h-BN (P63/mmc), B on N's site, at the measured lattice, charge +1, spin 1/2, about C1 symmetry, nucleus: B with 3 B at 1.69 to 1.83 Å and 1 N at 1.77 Å, part of the defect and with the most spin | r²SCAN on HSE06 geometries (remark: the state is in doubt) | ¹¹B quadrupolar coupling constant CQ: -3.44 MHz | spin-up minus spin-down electron count in the atom's Voronoi cell: 0.378 electrons
wurtzite GaN (P6_3mc), Fe_Ga–B_Ga center, charge +1, spin 3, about C1 symmetry, nucleus: B with 3 N at 1.52 to 1.53 Å, part of the defect, 3.16 Å from the atom with the most spin | DFT-HSE06 (remark: a state with opposed spins is lower; not HSE06's ground state) | ¹¹B quadrupolar coupling constant CQ: 3.70 MHz | asymmetry parameter of the electric-field-gradient (EFG) tensor: 0.03 | spin-up minus spin-down electron count in the atom's Voronoi cell: 0.013 electrons | atomic s spin population ρs (PAW sphere): 0.001 electrons | p-orbital spin population in the atom's PAW sphere: 0.001 electrons
4H-SiC, Be_Si–B_Si center, 4H polytype, charge 0, spin 1/2, on the hexagonal site of Si and the hexagonal site of Si, about C1 symmetry, nucleus: B with 4 C at 1.60 to 1.91 Å, part of the defect, 3.54 Å from the atom with the most spin | DFT-HSE06 (remark: the cell is far too small for this state) | ¹¹B quadrupolar coupling constant CQ: 1.76 MHz | asymmetry parameter of the electric-field-gradient (EFG) tensor: 0.21 | spin-up minus spin-down electron count in the atom's Voronoi cell: 0.002 electrons | p-orbital spin population in the atom's PAW sphere: 0.002 electrons